[r2SCAN+rVV10] Bi₂Sn₂Te₂S₃ in P3̄m1, orbitals: Bi S Sn Te: S p contribution to the monolayer conduction band minimum = 0.0 %, relative Sn-s weight at the conduction band edge of the isolated layer = 0.0 %, Sn p contribution to the monolayer conduction band minimum = 41 %, relative Te-s weight at the conduction band edge of the isolated layer = 4 %, Te p contribution to the monolayer conduction band minimum = 10 %